DFT results

| Formula | Symmetry | Functional | Result |
|---|---|---|---|
| TiPdGeSi | Pmn21 | PBEsol | density of states within about 0.2 eV of the Fermi level 0.352 states/eV per atom |
| WRuCoAl | Pmmm | HSEsol | density of states within about 0.2 eV of the Fermi level 0.209 states/eV per atom; spin polarisation near the Fermi level 45.59 %; largest spin moment on one atom 1.743 μB |